At the DFT-r2SCAN level, cubic PdSc$_{2}$ (Fd-3m) shows a plasma frequency of 0.91 eV, a rms Fermi velocity of 0.95 ×10⁵ m/s and a resistivity times mean free path of 61.9 ×10⁻¹⁶ Ω m². At the r2SCAN + SOC level, rhombohedral Ag$_{4}$P$_{10}$Pb (R3m) shows a valence spin splitting of 0.00 meV, a valence spin splitting coefficient α of 0.06 eV Å, a conduction spin splitting of 20 meV and a conduction spin splitting coefficient α of 0.58 eV Å. At the r2SCAN+rVV10 level, hexagonal Au$_{2}$Ba$_{2}$BiSb (P-6m2) shows a states at the Fermi level per eV per atom of its element (Ba 5d) of 0.019, a states at the Fermi level per eV per atom of its element (Au 5d) of 0.013, a states at the Fermi level per eV per atom of its element (Bi 6s) of 0.003, a states at the Fermi level per eV per atom of its element (Bi 6p) of 0.067, a states at the Fermi level per eV per atom of its element (Sb 5s) of 0.009 and a states at the Fermi level per eV per atom of its element (Sb 5p) of 0.034. At the DFT-r2SCAN level, cubic CuRh$_{2}$Si (Fm-3m) shows an electrons per atom (filled shells, Rh 4d) of 8.5, a band centre from the Fermi level (filled shells, Rh 4d) of -3.00 eV, an electrons per atom (filled shells, Cu 3d) of 9.7, a band centre from the Fermi level (filled shells, Cu 3d) of -2.61 eV, an electrons per atom (filled shells, Si 3p) of 2.7 and a band centre from the Fermi level (filled shells, Si 3p) of -4.85 eV. At the DFT-HSE06 level, monoclinic F$_{5}$Mn (P2$_{1}$) shows a calculated least direct gap of 2.19 eV. According to DFT-r2SCAN, rhombohedral Rh$_{3}$Sn$_{2}$Zr$_{2}$ (R3m) has an electrons per atom (filled shells, Sn 5p) of 2.9 and a band centre from the Fermi level (filled shells, Sn 5p) of -3.59 eV. At the DFT-r2SCAN level, monoclinic Au$_{2}$FePd$_{6}$ (C2/m) shows a magnetisation of 0.43 T and a spin polarisation at Fermi level of -51 %. According to DFT-r2SCAN, tetragonal Ag$_{3}$GeIn$_{4}$Sr$_{2}$ (P-4m2) has an absorption of a small sphere in water (400 to 700 nm) of 21 μm²/μm³ and an absorption of a small sphere in water (700 to 1350 nm) of 5.7 μm²/μm³. According to r2SCAN+rVV10, hexagonal molybdenum disulfide (MoS$_{2}$) (P6$_{3}$/mmc) has a quadrupole coupling size (S) of 9.49 MHz and a highest NQR line (S) of 4.74 MHz. According to DFT-r2SCAN, monoclinic IrRh$_{2}$S$_{6}$ (C2/m) has a mean Bader charge (Rh) of 0.57 e, a mean Bader charge (Ir) of 0.60 e and a mean Bader charge (S) of -0.29 e. At the r2SCAN+U shifted to the HSE06 gap level, monoclinic Ag$_{3}$Br$_{2}$Cl$_{6}$U (C2/m) shows a refractive index at 589 nm (at 30° from c) of 2.13, a refractive index at 589 nm (at 41° from a) of 2.40 and a refractive index at 589 nm (along b) of 2.44. According to DFT-r2SCAN, cubic Ir$_{7}$Zr (Fm-3m) has a bulk modulus of 330 GPa. At the DFT-r2SCAN level, monoclinic TaZr$_{2}$ (C2/m) shows an elastic constant (C46) of 2.7 GPa. At the r2SCAN+rVV10 level, cubic Cl$_{6}$Cs$_{2}$KTl (Fm-3m) shows an electrons per atom (filled shells, Cs 5p) of 6.0, a band centre from the valence band top (filled shells, Cs 5p) of -5.95 eV, an electrons per atom (filled shells, K 3p) of 6.0, a band centre from the valence band top (filled shells, K 3p) of -10.86 eV, an electrons per atom (filled shells, Tl 6s) of 1.0 and a band centre from the valence band top (filled shells, Tl 6s) of -5.57 eV. At the DFT-r2SCAN level, cubic CoGaMnV (P-43m) (remark: metallic, and in good metals electrons carry most of the heat) shows a bulk over shear modulus of 1.00, a longitudinal sound speed of 5.33 km/s, a transverse sound speed of 3.49 km/s, a mean sound speed of 3.82 km/s, a Debye temperature of 493 K and a minimum lattice thermal conductivity of 1.3 W/(m K). According to r2SCAN+rVV10 shifted to the HSE06 gap, monoclinic K$_{3}$Pr$_{2}$Se$_{6}$Tb (C2/m) has a refractive index at 589 nm (perpendicular to the ab plane) of 2.32, a refractive index at 589 nm (along b) of 2.51 and a refractive index at 589 nm (along a) of 2.51. According to DFT-r2SCAN, orthorhombic B$_{4}$Co$_{2}$Nb (Immm) has a volume of 8 Å³/atom. According to r2SCAN+rVV10, NaTl₂GaBr₄ (P2/m) has an energy above hull of 85 meV/atom, a cohesive energy of 2.87 eV/atom, a density of 5.38 g/cm³ and a formation energy with spin-orbit coupling of -0.973 eV/atom. According to DFT-r2SCAN, orthorhombic Ca$_{2}$FeRhSn$_{4}$ (Amm2) (remark: metallic, and in good metals electrons carry most of the heat) has a bulk over shear modulus of 1.97, a longitudinal sound speed of 4.07 km/s, a transverse sound speed of 2.24 km/s, a mean sound speed of 2.50 km/s, a Debye temperature of 264 K and a minimum lattice thermal conductivity of 0.60 W/(m K). According to DFT-r2SCAN, monoclinic Ge$_{3}$La$_{4}$Rh$_{4}$ (C2/c) has a mean Bader charge (La) of 1.40 e, a mean Bader charge (Rh) of -1.01 e and a mean Bader charge (Ge) of -0.52 e. At the DFT-r2SCAN level, tetragonal AlRu$_{2}$W (P4/mmm) shows a formation energy of -0.4 eV/atom. At the r2SCAN+rVV10 level, Ba2SiTe2S2 (P21/m) shows a field gradient Vzz (Si) of 1.20 ×10²¹ V/m², a field gradient's asymmetry (Si) of 0.70, a field gradient Vzz (S) of 9.78 ×10²¹ V/m², a field gradient's asymmetry (S) of 0.05, a quadrupole coupling size (S) of 16.4 MHz and a highest NQR line (S) of 8.21 MHz. According to r2SCAN+rVV10, triclinic BaCl$_{8}$Pu$_{2}$ (P-1) has a sizes of spin moments (with spin-orbit coupling, Pu) of 4.58 μB and a net spin moment (with spin-orbit coupling) of 9.70 μB per formula unit. At the DFT-r2SCAN level, monoclinic As$_{4}$Ni$_{2}$Rh$_{2}$Zr$_{3}$ (Pm) shows a bulk modulus of 151 GPa.